Computed values

According to harmonic transition-state theory on rev-vdW-DF2, the reaction MoO2(HBr)N* → MoO2N* + HBr* on Mo/N-terminated β-Mo2N(001) (remark: this method missed its lab check on barriers; only an estimate, as no saddle converged; a reactant or product has no intact minimum) has a log10 of the backward rate constant in s⁻¹ (300 °C, per site at unit coverages) of 10.9.
At the harmonic transition-state theory on r2SCAN+rVV10//rev-vdW-DF2 level, the reaction Ru(CH2CHCHCH2)(PhEt)* + O* → Ru(cyclo[C(CH2CH2)CHCHCHCHCH])(CH2CHCHCH2)* + OH* on Ru(10-15) (PhEt: ethylbenzene) (remark: the same calculation in rev-vdW-DF2 missed its lab check on barriers; a bond is so stretched that an adsorbate may be little more than its pieces; only an estimate, as no saddle converged; further bonds break past the saddle) shows a log10 of the backward rate constant in s⁻¹ (300 °C, per site at unit coverages) of -12.0.
At the harmonic transition-state theory on rev-vdW-DF2 level, the Ti(CH3)Cl3* + AlI3* ⟶ Ti(CH3)Cl2* + AlClI3* step at the Al-terminated γ-TiAl (110) slab (remark: this method missed its lab check on barriers; a bond is so stretched that an adsorbate may be little more than its pieces; the program warned about an electronic state; the path may rise further; only an estimate, as no saddle converged; a reactant or product has no intact minimum; further bonds break past the saddle) shows a log10 of the backward rate constant in s⁻¹ (300 °C, per site at unit coverages) of 3.8.
At the harmonic transition-state theory on RPBE//rev-vdW-DF2 level, O2* ⟶ 2 O* on Al3Ta(110) with Al termination (remark: it probably has a faster way to split; no saddle, as the path falls straight to the products; a reactant or product has no intact minimum) shows a log10 of the backward rate constant in s⁻¹ (300 °C, per site at unit coverages) of -27.3.
According to harmonic transition-state theory on RPBE//rev-vdW-DF2, the reaction SiBr3Cl* → SiBr3* + Cl* on Si-terminated tetragonal WSi2(112) has a log10 of the backward rate constant in s⁻¹ (300 °C, per site at unit coverages) of -6.4 and a log10 of the reaction probability per collision from the gas (300 °C) of -12.6.
According to harmonic transition-state theory on optB88-vdW//rev-vdW-DF2, dissociation of adsorbed SiH2OC(CF3)(CHC(CF3)(O)) into adsorbed SiHOC(CF3)(CHC(CF3)(O)) and an adsorbed H atom on the (111) surface of Ir (remark: the same calculation in rev-vdW-DF2 missed its lab check on barriers; no saddle was found on the path) has a log10 of the backward rate constant in s⁻¹ (300 °C, per site at unit coverages) of 5.5.
According to harmonic transition-state theory on optB88-vdW//rev-vdW-DF2, the surface reaction CH3C_ads → CH3_ads + C_ads at the Al/Co-terminated (110) surface of CoAl (remark: the same calculation in rev-vdW-DF2 missed its lab check on barriers; a lower minimum than the products' lies just after the saddle) has a log10 of the backward rate constant in s⁻¹ (300 °C, per site at unit coverages) of 5.0.
At the harmonic transition-state theory on rev-vdW-DF2 level, I atom transfer from adsorbed SiIOCH3 to the Si-terminated NbSi2(10-12) surface, leaving SiOCH3* (remark: this method missed its lab check on barriers) shows a log10 of the backward rate constant in s⁻¹ (300 °C, per site at unit coverages) of 4.2.
At the harmonic transition-state theory on RPBE//rev-vdW-DF2 level, *CH2CHC(O)CHCHCHC → *CH2CHC(O)CHCCHC + *H over Ni(111) shows a log10 of the backward rate constant in s⁻¹ (300 °C, per site at unit coverages) of 7.8.
At the harmonic transition-state theory on RPBE//rev-vdW-DF2 level, the reaction hfac* → CF2C(O)CHC(CF3)O* + F* on Al-terminated θ-CuAl2(001) (hfac: hexafluoroacetylacetonate) shows a log10 of the backward rate constant in s⁻¹ (300 °C, per site at unit coverages) of -6.4.
According to harmonic transition-state theory on r2SCAN+rVV10//rev-vdW-DF2, the reaction Ti(C2H5)I3* → TiI3* + C2H5* on Al-terminated Al3Ti(110) (remark: the same calculation in rev-vdW-DF2 missed its lab check on barriers; the saddle has no imaginary mode on a rigid slab; may include the slab's own magnetism) has a log10 of the backward rate constant in s⁻¹ (300 °C, per site at unit coverages) of 10.2.
According to harmonic transition-state theory on RPBE//rev-vdW-DF2, F atom transfer from adsorbed SiF3I to the Si-terminated NiSi2(111) surface, leaving SiF2I* (remark: the path may rise further; only an estimate, as no saddle converged) has a log10 of the backward rate constant in s⁻¹ (300 °C, per site at unit coverages) of 0.5 and a log10 of the reaction probability per collision from the gas (300 °C) of -12.7.
According to harmonic transition-state theory on r2SCAN+rVV10//rev-vdW-DF2, the elementary step SiHI3* + * → SiI3* + H* on tetragonal MoSi2(112) with Si termination (remark: the same calculation in rev-vdW-DF2 missed its lab check on barriers; further bonds break past the saddle) has a log10 of the backward rate constant in s⁻¹ (300 °C, per site at unit coverages) of -1.8 and a log10 of the reaction probability per collision from the gas (300 °C) of -0.2.
At the harmonic transition-state theory on optB88-vdW//rev-vdW-DF2 level, Al(CH3)3Br* → Al(CH3)2Br* + CH3* on Al/Sc-terminated Al3Sc(111) (remark: the same calculation in rev-vdW-DF2 missed its lab check on barriers; an earlier saddle may be higher) shows a log10 of the backward rate constant in s⁻¹ (300 °C, per site at unit coverages) of 6.0.
According to harmonic transition-state theory on r2SCAN+rVV10//rev-vdW-DF2, the reaction CN* → C* + N* on Cu(111) (remark: the same calculation in rev-vdW-DF2 missed its lab check on barriers; the surface itself rearranges; a lower minimum than the products' lies just after the saddle) has a log10 of the backward rate constant in s⁻¹ (300 °C, per site at unit coverages) of 8.1.
At the harmonic transition-state theory on optB88-vdW//rev-vdW-DF2 level, *Al(CH3)Br2 → *Al(CH3)Br + *Br over Mo(110) (remark: the same calculation in rev-vdW-DF2 missed its lab check on barriers; a bond is so stretched that an adsorbate may be little more than its pieces; no saddle, as the path falls straight to the products; a reactant or product has no intact minimum; further bonds break past the saddle) shows a log10 of the backward rate constant in s⁻¹ (300 °C, per site at unit coverages) of 5.8.
According to harmonic transition-state theory on optB88-vdW//rev-vdW-DF2, *SiH3F → *SiH2F + *H over Rh(111) (remark: the same calculation in rev-vdW-DF2 missed its lab check on barriers; it probably has a faster way to split; no saddle was found on the path; a reactant or product has no intact minimum; further bonds break past the saddle) has a log10 of the backward rate constant in s⁻¹ (300 °C, per site at unit coverages) of 2.5.
At the harmonic transition-state theory on r2SCAN+rVV10//rev-vdW-DF2 level, loss of one N atom from adsorbed CH3N to the surface, forming CH3* and N*, on Si-terminated TiSi2 (C54) (111) (remark: the same calculation in rev-vdW-DF2 missed its lab check on barriers; a lower minimum than the products' lies just after the saddle) shows a log10 of the backward rate constant in s⁻¹ (300 °C, per site at unit coverages) of -4.9.
According to harmonic transition-state theory on rev-vdW-DF2, the reaction cod* → cyclo[CH2CH2CHCHCH2CHCHCH]* + H* on Si-terminated PtSi(011) (axes b < a < c) (cod: 1,5-cyclooctadiene) (remark: this method missed its lab check on barriers; the surface itself rearranges) has a log10 of the backward rate constant in s⁻¹ (300 °C, per site at unit coverages) of 0.6.
At the harmonic transition-state theory on RPBE//rev-vdW-DF2 level, the elementary step Ta(NH2)Cl4* → Ta(NH2)Cl3* + Cl* on the N-terminated (10-11) surface of ε-phase TaN shows a log10 of the backward rate constant in s⁻¹ (300 °C, per site at unit coverages) of -1.5.
At the harmonic transition-state theory on rev-vdW-DF2 level, the reaction SiCl2I2* → SiCl2I* + I* on Co/Si-terminated CoSi(100) (remark: this method missed its lab check on barriers) shows a log10 of the backward rate constant in s⁻¹ (300 °C, per site at unit coverages) of -1.8 and a log10 of the reaction probability per collision from the gas (300 °C) of 0.0.
At the harmonic transition-state theory on rev-vdW-DF2 level, I atom transfer from adsorbed SiClI2 to the Si-terminated TaSi2(10-12) surface, leaving SiClI* (remark: this method missed its lab check on barriers; the surface itself rearranges) shows a log10 of the backward rate constant in s⁻¹ (300 °C, per site at unit coverages) of 8.3.
According to harmonic transition-state theory on RPBE//rev-vdW-DF2, the reaction SiClF* → SiF* + Cl* on Si/Ti-terminated Ti5Si3(0001) (remark: its magnetic state may differ from rev-vdW-DF2's; the program warned about an electronic state; the barrier may be too low, as DFT didn't follow the whole path) has a log10 of the backward rate constant in s⁻¹ (300 °C, per site at unit coverages) of 2.8.
According to harmonic transition-state theory on optB88-vdW//rev-vdW-DF2, the reaction O2* → 2 O* on Al/Ni-terminated NiAl(110) (remark: the same calculation in rev-vdW-DF2 missed its lab check on barriers; it probably has a faster way to split; no saddle, as the path falls straight to the products; a reactant or product has no intact minimum) has a log10 of the backward rate constant in s⁻¹ (300 °C, per site at unit coverages) of -27.2.